First-principles data

compound & symmetry & system & method & remark & result \\
\hline
ordered Mg$_{0.5}$Zn$_{0.5}$La$_2$ & P4/mmm & Mg$_{\mathrm{Zn}}^{×}$, 24-atom cell & r²SCAN+SOC & - & density of states within about 0.4 eV of the Fermi level 1.139 states/eV per atom \\
MnNi$_3$(100) slab & I4/mmm & 3.5 Å film & r2SCAN meta-GGA & not the ground state & work function 4.4 eV \\
AgMnSe2 & R3m & Ga substituting for Mn, 1 in 7 & HSE12s & not the ground state & net spin moment of the cell 24 μB; largest spin moment on one atom 4.345 μB \\
Sr2Pt3PdSi4 & P-4m2 & neutral Pd-on-Si antisite (site 1 of 3), 30-atom cell & r2SCAN meta-GGA & - & mean outward shift of the defect site's first shell of neighbours 0.173 Å; largest shift of a host atom 0.175 Å \\
Y$_2$C$_3$N$_6$ & C2/m & Ge$_{\mathrm{N}}$ (site 3 of 3), 1 in 18 & r²SCAN+rVV10 & - & net spin moment of the cell 1 μB; largest spin moment on one atom 0.086 μB \\
MgCdZn4O6 & C2/m & - & MACE-MPA-0 (machine-learned potential) & - & bulk modulus 149 GPa \\
GaB$_5$P$_6$ & P1 & Hg$_{\mathrm{B}}$ (site 3 of 5), 1 in 10 & HSE06 hybrid DFT & - & substitution energy 3.5 eV \\
Ge$_2$MnSe$_4$ & R$\bar{3}$m & Fe$_{\mathrm{Mn}}$, 1 in 4 & r²SCAN+rVV10 & - & substitution energy 1.3 eV \\
Rh$_3$Ga(100) slab & I4/mmm & 3.8 Å film & PBEsol+DMFT & - & largest lasting moment of a d shell in the paramagnet 0.223 μB; largest instantaneous moment of a d shell 1.298 μB; mass enhancement of the quasiparticles 1.318 \\
Hf3ZrRh2 & P4/mmm & neutral Zr-on-Hf antisite (13-fold site), 24-atom cell & DFT-LDA & - & density of states within about 0.4 eV of the Fermi level 0.860 states/eV per atom \\
Ba$_2$Sr$_3$In$_5$Sn & P$\bar{6}$m2 & - & GGA-PBEsol & - & density of states within about 0.4 eV of the Fermi level 0.457 states/eV per atom \\
BaPdZn2 & Cmcm & (110) surface, 11.8 Å film & r2SCAN meta-GGA & - & calculated band gap 0.0 eV \\
Ni2SnAs & Pmmn & (001) surface, 6.5 Å film & HSE06 hybrid DFT & doubtful & work function 3.8 eV \\
Hf$_5$TiC$_2$N$_4$ & P$\bar{3}$m1 & Ti$_{\mathrm{Hf}}^{×}$ (site 2 of 3), 36-atom cell & r2SCAN meta-GGA & - & mean outward shift of the defect site's first shell of neighbours -0.008 Å; largest shift of a host atom 0.033 Å \\
CaLa$_4$Au$_5$(101) slab & P4/mmm & 10.8 Å film & HSE06 hybrid DFT & doubtful: it includes the strain energy of another functional's geometry & surface energy 1.0 J/m² \\
La$_8$CuSn$_2$ & P$\bar{1}$ & Pb$_{\mathrm{Sn}}$, 1 in 6 & GGA-PBEsol & - & density of states within about 0.4 eV of the Fermi level 1.190 states/eV per atom \\